Simulation summary

- Hf3IrAu2Al3 intermetallic (P-62m, No. 189), (10-10) facet, 17.3 Å film: HSE06 average DOS within approximately ±0.2 eV of the Fermi level 0.358 states/eV per atom
- Hf5C4N (I4/m), (110) surface, 10.3 Å film: HSE03 (remark: doubtful: it includes the strain energy of another functional's geometry) E_surf 2.96 J m-2
- VGe2O6 (C2/c, No. 15), (001) facet, 10.4 Å film: r2SCAN theoretical electronic band gap 0.00 eV
- Mg2Cu3Zn intermetallic (P63/mmc, No. 194), neutral Mg-on-Zn antisite, 36-atom cell: SG4 average DOS within approximately ±0.4 eV of the Fermi level 0.343 states/eV per atom